amorphous-phase InGaZnO4, O atom (bonded to 1 In, 1 Ga and 1 Zn; 3.78 Å from the defect) at interstitial H (charge +1; as a hydroxyl; nearest metals Ga at 2.5 Å, Zn at 2.6 Å, Zn at 2.7 Å, In at 2.7 Å and Zn at 3.1 Å) / DFT (r2SCAN) (remark: such values missed their lab check; a learned potential made the glass) / nuclear quadrupole coupling constant C_Q of ¹⁷O 3.32 MHz / quadrupole asymmetry parameter η 0.80